Computed values

I in place of one Al atom 5.7 Å below the Al-terminated NiAl(100) surface; rev-vdW-DF2; height of I above the clean surface's top atoms: -5.62 Å; displacement of I from the lattice site: 0.11 Å; distance from I to the nearest Ni: 2.63 Å; distance from I to the nearest Al: 2.97 Å; Bader charge of I: -0.29 e; largest displacement of a host atom: 0.25 Å
I in place of one Rh atom 0.5 Å below the Si-terminated MnP-type RhSi(011) surface, axes b < a < c, I relaxes off the site; rev-vdW-DF2; height of I above the clean surface's top atoms: 1.53 Å; displacement of I from the lattice site: 2.39 Å; distance from I to the nearest Rh: 2.76 Å; distance from I to the nearest Si: 2.85 Å; Bader charge of I: -0.25 e; largest displacement of a host atom: 0.29 Å
I in place of one Si atom 0.4 Å below the Si-terminated ZrSi2(021) surface, axes c < a < b, I relaxes off the site; rev-vdW-DF2; height of I above the clean surface's top atoms: 0.42 Å; displacement of I from the lattice site: 0.86 Å; distance from I to the nearest Zr: 3.11 Å; distance from I to the nearest Si: 3.31 Å; Bader charge of I: -0.52 e; largest displacement of a host atom: 0.20 Å
I in place of one N atom 2.4 Å below the N-terminated ε-TaN(10-11) surface; rev-vdW-DF2 (remark: metastable, as the impurity lies over 1 eV lower away from the site); height of I above the clean surface's top atoms: -2.22 Å; displacement of I from the lattice site: 0.27 Å; distance from I to the nearest Ta: 2.43 Å; distance from I to the nearest N: 2.75 Å; Bader charge of I: -0.50 e; largest displacement of a host atom: 0.61 Å
substitutional I at a site 4.6 Å below the Pt(111) surface; rev-vdW-DF2; height of I above the clean surface's top atoms: -4.39 Å; displacement of I from the lattice site: 0.19 Å; distance from I to the nearest Pt: 2.77 Å; Bader charge of I: 0.69 e; largest displacement of a host atom: 0.16 Å
I_Si in the topmost plane of tetragonal WSi2(112) (Si termination), I shifts off the site during geometry optimization; rev-vdW-DF2; height of I above the clean surface's top atoms: 1.37 Å; displacement of I from the lattice site: 1.78 Å; distance from I to the nearest W: 2.80 Å; Bader charge of I: -0.38 e; largest displacement of a host atom: 0.31 Å
I in place of one Ru atom 4.2 Å below the Ru(0001) surface; rev-vdW-DF2; height of I above the clean surface's top atoms: -4.18 Å; displacement of I from the lattice site: 0.02 Å; distance from I to the nearest Ru: 2.74 Å; Bader charge of I: 0.10 e; largest displacement of a host atom: 0.12 Å
I substituting for one Mo atom at a depth of 1.5 Å in Si-terminated Mo3Si(110), I shifts off the site during geometry optimization; rev-vdW-DF2 (remark: metastable, as the impurity lies lower away from the site); height of I above the clean surface's top atoms: 0.53 Å; displacement of I from the lattice site: 2.06 Å; distance from I to the nearest Si: 2.64 Å; distance from I to the nearest Mo: 3.03 Å; Bader charge of I: -0.35 e; largest displacement of a host atom: 0.42 Å
substitutional I at the Ti site 4.2 Å below the Al-terminated γ-TiAl(110) surface, orientation given in four-atom-cell notation; rev-vdW-DF2; height of I above the clean surface's top atoms: -4.12 Å; displacement of I from the lattice site: 0.04 Å; distance from I to the nearest Ti: 2.69 Å; distance from I to the nearest Al: 2.96 Å; Bader charge of I: -1.13 e; largest displacement of a host atom: 0.19 Å
substitutional I at the Mo site 2.3 Å below the Mo/Si-terminated (110) surface of tetragonal MoSi2, I shifts off the site during geometry optimization; rev-vdW-DF2 (remark: a host atom moved far off its site; metastable, as a structure with a displaced host atom lies over 1 eV lower); height of I above the clean surface's top atoms: -0.88 Å; displacement of I from the lattice site: 1.42 Å; distance from I to the nearest Mo: 2.59 Å; distance from I to the nearest Si: 2.78 Å; Bader charge of I: -0.26 e; largest displacement of a host atom: 1.44 Å
I in place of one Si atom 0.3 Å below the Si-terminated C49-TiSi2(021) surface, axes a < c < b, I relaxes off the site; rev-vdW-DF2 (remark: the real surface would probably be partly covered by its own adatoms); height of I above the clean surface's top atoms: 0.54 Å; displacement of I from the lattice site: 0.83 Å; distance from I to the nearest Ti: 3.02 Å; distance from I to the nearest Si: 3.22 Å; Bader charge of I: -0.46 e; largest displacement of a host atom: 0.13 Å
I substituting for one Si atom at a depth of 0.4 Å in Sc-terminated ScSi(010), axes c < a < b, I relaxes off the site; rev-vdW-DF2 (remark: run without spin, though it may be magnetic); height of I above the clean surface's top atoms: 1.70 Å; displacement of I from the lattice site: 2.09 Å; distance from I to the nearest Sc: 3.15 Å; Bader charge of I: -0.79 e; largest displacement of a host atom: 0.09 Å